Calculated properties

Crystal, Symmetry, Method, Remark, Result, expt.
Cd4 K1 O12 V3, "Cc, #9", DFT-r2SCAN, -, gap slope with pressure 10.9 meV/GPa; computed gap slope with log volume -1.01 eV; computed least direct gap slope with log volume -1.45 eV; hydrostatic bulk modulus 92.9 GPa, -
potassium 5-azidotetrazolate, "P21/c, #14", DFT-r2SCAN, -, gap slope with pressure -65.9 meV/GPa; computed gap slope with log volume 0.87 eV; computed least direct gap slope with log volume 1.13 eV; hydrostatic bulk modulus 13.3 GPa, -
La3RhO6, R-3, DFT-r2SCAN, -, gap slope with pressure -40.2 meV/GPa; computed gap slope with log volume 4.82 eV; computed least direct gap slope with log volume 4.97 eV; hydrostatic bulk modulus 120 GPa, -
palladium dioxide, "Pnnm, #58", DFT-r2SCAN, -, gap slope with pressure 11.5 meV/GPa; computed gap slope with log volume -2.38 eV; computed least direct gap slope with log volume -3.37 eV; hydrostatic bulk modulus 207 GPa, -
vanadium(III) bromide, "P-1, #2", r2SCAN+U+rVV10, -, gap slope with pressure -104 meV/GPa; computed gap slope with log volume 1.77 eV; computed least direct gap slope with log volume 1.72 eV; log moment slope with log volume 0.09; hydrostatic bulk modulus 17.1 GPa, -
Na3 Ni2 O6 Ru1, "C2/m, #12", r2SCAN+U, -, gap slope with pressure -10.6 meV/GPa; computed gap slope with log volume 1.28 eV; computed least direct gap slope with log volume 1.06 eV; log moment slope with log volume 0.21; hydrostatic bulk modulus 121 GPa, -
Ag1 La1 O2, "R-3m, #166", DFT-r2SCAN, -, gap slope with pressure 29.9 meV/GPa; computed gap slope with log volume -2.94 eV; computed least direct gap slope with log volume 0.95 eV; hydrostatic bulk modulus 98.4 GPa, -
SrCaAs2, P-62m, r2SCAN+rVV10, -, gap slope with pressure 4.7 meV/GPa; computed gap slope with log volume -0.23 eV; computed least direct gap slope with log volume 0.09 eV; hydrostatic bulk modulus 48.2 GPa, -
rubidium metaphosphate, "P21/c, #14", DFT-r2SCAN, -, gap slope with pressure 160 meV/GPa; computed gap slope with log volume -4.56 eV; computed least direct gap slope with log volume -4.60 eV; hydrostatic bulk modulus 28.5 GPa, -
LiB(OH)4, Pbca, DFT-r2SCAN, -, gap slope with pressure 125 meV/GPa; computed gap slope with log volume -5.05 eV; computed least direct gap slope with log volume -5.05 eV; hydrostatic bulk modulus 40.4 GPa, -
lithium chromium pyrophosphate, "P21, #4", r2SCAN+U, -, gap slope with pressure 46.1 meV/GPa; computed gap slope with log volume -3.23 eV; computed least direct gap slope with log volume -3.36 eV; log moment slope with log volume 0.03; hydrostatic bulk modulus 70.1 GPa, -
KTbGeS4, P21, r2SCAN+rVV10, 4f levels left out, gap slope with pressure -59.5 meV/GPa; computed gap slope with log volume 1.67 eV; computed least direct gap slope with log volume 0.28 eV; hydrostatic bulk modulus 28.1 GPa, -
Bi1 Ca2 La1 O6, "P21/c, #14", DFT-r2SCAN, -, gap slope with pressure 28.1 meV/GPa; computed gap slope with log volume -3.26 eV; computed least direct gap slope with log volume -4.52 eV; hydrostatic bulk modulus 116 GPa, -
SrCa3S4, Cmmm, DFT-r2SCAN, -, gap slope with pressure -37.5 meV/GPa; computed gap slope with log volume 2.21 eV; computed least direct gap slope with log volume 2.21 eV; hydrostatic bulk modulus 58.8 GPa, -
Ge1 Rb2 Se3, "C2/m, #12", r2SCAN+rVV10, -, gap slope with pressure -25.1 meV/GPa; computed gap slope with log volume 0.41 eV; computed least direct gap slope with log volume -0.04 eV; hydrostatic bulk modulus 16.5 GPa, -
elpasolite Rb2KYF6, "Fm-3m, #225", DFT-r2SCAN, -, gap slope with pressure 124 meV/GPa; computed gap slope with log volume -4.39 eV; computed least direct gap slope with log volume -4.39 eV; hydrostatic bulk modulus 35.3 GPa, -
(C4H10O2N)Cl·H2O, "P1, #1", r2SCAN+rVV10, -, gap slope with pressure 87.0 meV/GPa; computed gap slope with log volume -1.28 eV; computed least direct gap slope with log volume -1.06 eV; hydrostatic bulk modulus 14.7 GPa, -
zinc sulfide, "P3m1, #156", DFT-r2SCAN, -, gap slope with pressure 58.8 meV/GPa; computed gap slope with log volume -4.61 eV; computed least direct gap slope with log volume -4.61 eV; hydrostatic bulk modulus 78.4 GPa, "ZnS (phase not stated): pressure slope of the gap = 57 meV/GPa (direct gap E0), bulk modulus = 77.6 GPa"
Ca1 F5 Mo1, "C2/c, #15", r2SCAN+U, -, gap slope with pressure 30.1 meV/GPa; computed gap slope with log volume -2.22 eV; computed least direct gap slope with log volume -2.40 eV; log moment slope with log volume 0.02; hydrostatic bulk modulus 73.8 GPa, -
Mg2 S8 Sc3 V1, "R-3m, #166", DFT-r2SCAN, -, gap slope with pressure -21.3 meV/GPa; computed gap slope with log volume 1.65 eV; computed least direct gap slope with log volume 1.15 eV; log moment slope with log volume 0.19; hydrostatic bulk modulus 77.4 GPa, -
Al1 Ce3 S7 V1, "P63, #173", DFT-r2SCAN, -, gap slope with pressure -16.9 meV/GPa; computed gap slope with log volume 1.00 eV; computed least direct gap slope with log volume 0.42 eV; log moment slope with log volume 0.27; hydrostatic bulk modulus 58.8 GPa, -
Ca1 Se3 Sn1, "R-3, #148", r2SCAN+rVV10, -, gap slope with pressure 91.1 meV/GPa; computed gap slope with log volume -4.80 eV; hydrostatic bulk modulus 52.7 GPa, -
Ba4 O8 Rh1 Sb1, "Cmmm, #65", DFT-r2SCAN, -, gap slope with pressure 26.6 meV/GPa; computed gap slope with log volume -2.99 eV; computed least direct gap slope with log volume -1.95 eV; hydrostatic bulk modulus 112 GPa, -
BiI3-type ferric chloride, -, r2SCAN+U+rVV10, -, gap slope with pressure -40.6 meV/GPa; computed gap slope with log volume 0.74 eV; computed least direct gap slope with log volume 0.67 eV; log moment slope with log volume 0.04; hydrostatic bulk modulus 18.2 GPa, -